| Compound | System | Method | Remark | Result |
|---|---|---|---|---|
| one O atom on free-standing monolayer h-BN with a four-atom hole (one N and its three neighbours) | at the transition state for passing through | r²SCAN+rVV10 | bonds of the sheet break open; within the noise | ν̃ of the 3rd highest guest mode (rigid sheet, harmonic, imaginary as negative) -97 cm^-1 |
| isolated F atom on suspended monolayer h-BN with one N monovacancy | at the permeation transition state, relaxed defect with two inequivalent sides, one labeled upper | r²SCAN+rVV10 | within the noise | harmonic frequency of the adsorbate's 3rd highest mode (substrate held fixed) 91 cm^-1 |
| one N2 molecule on suspended single-layer hexagonal BN containing a triangular four-atom vacancy, one N and its three neighbours removed, with 6 edge atoms each passivated by a single H | at the penetration transition state | r²SCAN+rVV10 | - | harmonic frequency of the adsorbate's highest mode (frozen substrate) 2435 cm^-1; 2nd highest harmonic wavenumber of the guest with the sheet frozen 277 cm^-1; harmonic frequency of the adsorbate's 3rd highest mode (substrate held fixed) 243 cm^-1; harmonic frequency of the guest's 4th highest mode (frozen sheet) 201 cm^-1; harmonic frequency of the guest's 5th highest mode (frozen sheet) 177 cm^-1 |
| one H atom on a suspended h-BN monolayer with a V_B whose 3 rim atoms are O-substituted | at the penetration transition state | r²SCAN+rVV10 | within the noise | harmonic frequency of the adsorbate's 3rd highest mode (substrate held fixed) 154 cm^-1 |